Within r2SCAN, ZnNi₂Zr₂ [Immm] is found to have a C11 of 210 GPa, a C12 of 116 GPa, a C13 of 121 GPa, a C22 of 224 GPa, a C23 of 100 GPa and a C33 of 213 GPa.
As measured, LaB3O6 (C2/c) has a refractive index of 1.769 (monoclinic, single crystal, at 589 nm, middle principal value). Within r2SCAN shifted to the HSE06 gap, LaB₃O₆ [C2/c] is found to have a refractive index in the long-wavelength limit of 1.71, an ε∞ of 2.91, a RI at 589 nm of 1.72, a long-wavelength birefringence of 0.075, a birefringence Δn at 589 nm of 0.077 and an Abbe's number of 77.
Within r2SCAN, GaPtPdLi [I4̄m2] is found to have a partial DOS of Pd 4d states at EF per eV and Pd atom of 0.13, a partial DOS of Pt 5d states at EF per eV and Pt atom of 0.14, a partial DOS of Ga 4s states at EF per eV and Ga atom of 0.052 and a partial DOS of Ga 4p states at EF per eV and Ga atom of 0.29.
HgCuSBr [Pbam] was studied in r2SCAN, where its formation energy from the elements equals -0.39 eV/atom.
Within r2SCAN+SOC, C₁₂H₂₁CuN₂Si [P1̄] is found to have a band gap Eg including spin-orbit coupling (r2SCAN) of 3.33 eV.
Within r2SCAN, Au3BiSb [P-1] is found to have a Sb 5s electron count per atom (filled states) of 1.9, a barycentre of the filled part of the Sb 5s band referenced to the Fermi energy of -9.19 eV, a Sb 5p electron count per atom (filled states) of 3.4 and a barycentre of the filled part of the Sb 5p band referenced to the Fermi energy of -3.64 eV.
LaScRhSi2 [I-4m2] was studied in r2SCAN, where its La-site Vzz equals 0.20 ×10²¹ V/m², its (Vxx − Vyy)/Vzz at the La site equals 0.00, its magnitude of e²qQ/h at the La site equals 1.01 MHz, its La NQR frequency ν_NQR (highest line) equals 0.217 MHz, its Sc-site Vzz equals 1.32 ×10²¹ V/m² and its (Vxx − Vyy)/Vzz at the Sc site equals 0.00.
KCeP4O12 [P21] was studied in r2SCAN+U, where its me* (DOS) equals 30 mₑ, its NC (300 K) equals 4.2e+21 cm⁻³, its energy separation to the next conduction band of the same spin equals 0.00 eV, its absolute energy difference between the majority- and minority-spin conduction band edges equals 0.85 eV, its valence-band density-of-states effective mass equals 25 mₑ and its effective density of states for holes at T = 300 K equals 3.2e+21 cm⁻³.
TaAlEuO₅ [C2/c] was studied in r2SCAN shifted to the HSE06 gap, where its refractive index n along [010] at λ = 589 nm equals 2.25, its n(589 nm) at 22° from the a axis equals 2.55 and its index of refraction at 589 nm for light polarized 47° from the c-axis equals 2.58.
Within r2SCAN, Ag₃AsO₄ [C2/c] is found to have an Ag 4d electron count per atom (filled states) of 9.8, a mean energy of the filled silver 4d states measured from the valence band edge of -2.56 eV, an As 4s electron count per atom (filled states) of 0.5, a mean energy of the filled arsenic 4s states measured from the valence band edge of -9.82 eV, an As 4p electron count per atom (filled states) of 1.2 and a mean energy of the filled arsenic 4p states measured from the valence band edge of -6.22 eV.
Within r2SCAN+rVV10, AmRbTe₄ [P4/nbm] is found to have a g(EF) of 0.47 per eV per atom.
Within r2SCAN+U, MoK₂F₅ [C2/c] is found to have an average QTAIM charge of K of 0.90 e, an average QTAIM charge of Mo of 2.16 e and an average QTAIM charge of F of -0.79 e.
Within r2SCAN+rVV10, FeHo₆Sb₂ [P6̄2m] is found to have an interband ε2 at 0.5 eV of 46, an interband ε2 at 0.75 eV of 37, an interband ε2 at 1 eV of 30, an interband ε2 at 1.25 eV of 26, an interband ε2 at 1.5 eV of 19 and an interband ε2 at 2 eV of 13.
Y2Pd5Zn2In [P4/mbm] was studied in r2SCAN, where its In 5s electron count per atom (filled states) equals 1.2, its barycentre of the filled part of the In 5s band referenced to the Fermi energy equals -6.04 eV, its In 5p electron count per atom (filled states) equals 2.4 and its barycentre of the filled part of the In 5p band referenced to the Fermi energy equals -2.80 eV.
Within r2SCAN, LaMnCo2 [R-3m] is found to have an interband ε2 at 3 eV of 11 and an interband ε2 at 5 eV of 5.1.
CuTm₂BaO₅ [Pnma] was studied in HSE06 (remark: 4f levels left out), where its calculated band-gap energy equals 3.76 eV.
Within r2SCAN, GaPtRhHf [I4̄m2] is found to have a bulk modulus B of 206 GPa.
Within r2SCAN, AuLi₃ [Fm3̄m] (remark: metallic, and in good metals electrons carry most of the heat) is found to have a Pugh's ratio B/G of 3.60, a longitudinal speed of sound of 2.91 km s⁻¹, a transverse acoustic velocity of 1.31 km s⁻¹, an average sound velocity of 1.48 km s⁻¹, a T_Debye of 177 K and a minimum lattice contribution to the thermal conductivity of 0.50 W/mK.
RuLa₆Te₅ [C2/m] was studied in r2SCAN+rVV10, where its volume per atom equals 33.4 Å³/atom.
Within r2SCAN shifted to the HSE06 gap, jamesonite (FePb₄Sb₆S₁₄) is found to have a calculated optical absorption onset relative to Eg of 0.61 eV, a direct absorption onset at α = 10 μm⁻¹ of 3.07 eV, an α_dir(589 nm) of 0.35 per μm and a maximum theoretical PV efficiency for a 0.5-micrometer-thick absorber (direct absorption only) of 12.7 %.
wurtzite-stannite CdCu₂SiS₄ was studied in r2SCAN shifted to the HSE06 gap, where its refractive index in the long-wavelength limit equals 2.49, its ε∞ equals 6.19, its RI at 589 nm equals 2.64, its long-wavelength birefringence equals 0.055, its birefringence Δn at 589 nm equals 0.069 and its direct absorption onset at α = 1 μm⁻¹ equals 2.51 eV.
Within r2SCAN, Ir₃Rh₂La [P6/mmm] is found to have a C11 of 319 GPa, a C12 of 169 GPa, a C13 of 151 GPa, a C33 of 420 GPa and a C44 of 92.0 GPa.
Al₂Ba [Imma] was studied in r2SCAN, where its plasma energy equals 1.79 eV, its square root of the mean-square Fermi velocity equals 5.43 ×10⁵ m/s, its ρλ equals 88.5 ×10⁻¹⁶ Ω m², its minimum plasma frequency equals 1.34 eV, its maximum Drude plasma frequency equals 2.19 eV and its ρλ product along the best axis equals 61.9 ×10⁻¹⁶ Ω m².
Within r2SCAN, PuNi3-type Fe₃Gd is found to have an ε1 at 633 nm of -0.82 and an Im(ε) at 633 nm of 23.
Within r2SCAN, FeTaSi [P2₁/m] is found to have a distance between the nearest iron and silicon atoms of 2.33 Å and a distance between the nearest tantalum and silicon atoms of 2.59 Å.
Y3Pd20Ge6 [Fm-3m] was studied in r2SCAN, where its average QTAIM charge of Y equals 1.84 e, its average QTAIM charge of Pd equals -0.41 e and its average QTAIM charge of Ge equals 0.43 e.
Within HSE06, Nb₂TiMgPb₄O₁₂ [Pmm2] is found to have a calculated electronic band gap Eg with SOC included of 3.58 eV.
Within r2SCAN+rVV10, Ga₅InAs₄ [R3m] is found to have a formation energy from the elements of -0.29 eV/atom.
Within r2SCAN, WNb [Cmmm] (remark: metallic, and in good metals electrons carry most of the heat) is found to have a κe (Wiedemann–Franz, 300 K) of 140 W/mK, a Pugh's ratio B/G of 3.18, a longitudinal speed of sound of 5.02 km s⁻¹, a transverse acoustic velocity of 2.36 km s⁻¹, an average sound velocity of 2.66 km s⁻¹, a T_Debye of 309 K and a minimum lattice contribution to the thermal conductivity of 0.83 W/mK.
AlInSc₄ [P6̄m2] was studied in r2SCAN, where its distance between the nearest scandium and aluminum atoms equals 2.86 Å, its distance between the nearest scandium and indium atoms equals 2.86 Å and its Sc–Sc nearest-neighbor distance equals 3.01 Å.
Within r2SCAN+rVV10, BiSn₂Sr [P4/mmm] is found to have a Bi-site Vzz of 61.6 ×10²¹ V/m², a (Vxx − Vyy)/Vzz at the Bi site of 0.00, a magnitude of e²qQ/h at the Bi site of 629 MHz and a Bi NQR frequency ν_NQR (highest line) of 105 MHz.
Within r2SCAN+rVV10, La3BiS2 [P-3m1] is found to have an ε1 at 633 nm of 2.3 and an Im(ε) at 633 nm of 4.7.